First-principles data

cubic Nb2Cd3Bi4 intermetallic (space group P-43m)
functional: DFT (LDA)
remark: doubtful: it includes the strain energy of another functional's geometry
formation energy: 0.52 eV/atom

triclinic sodium vanadium manganese oxide Na2VMn2O7 (space group P-1)
functional: PBE+U
formation energy: -2.11 eV/atom

monoclinic Pd2Au3In2Sn3 intermetallic (space group P2/m)
functional: DFT (PBE)
remark: doubtful: it includes the strain energy of another functional's geometry
formation energy: -0.10 eV/atom

rock-salt InN (space group Fm-3m)
functional: DFT (PBEsol)
formation energy: 0.12 eV/atom
measured: InN (wurtzite, P63mc): formation enthalpy = -21 kJ/mol (298 K)

rhombohedral ordered PbS0.5Se0.5 (space group R-3m)
functional: DFT (PBE)
formation energy: -0.56 eV/atom

Sn4C3Ge (space group P3m1)
functional: DFT (r2SCAN)
remark: doubtful: it includes the strain energy of another functional's geometry
formation energy: 0.75 eV/atom

trigonal SnReSTe3 (space group P3m1)
functional: rev-vdW-DF2
formation energy: 0.02 eV/atom

CuFeCl4 (space group Cmmm)
functional: DFT (PBE)
remark: doubtful: it includes the strain energy of another functional's geometry
formation energy: -0.63 eV/atom